Formula, Symmetry, Method, Mean distance from the Ru site to its 12 nearest neighbours [Å]
CoNi2Ru, C2/m, DFT-LDA, 2.485
CuRu, C2/m, GGA-PBE, 2.646
GePtRuSi, P21, GGA-PBE, 2.763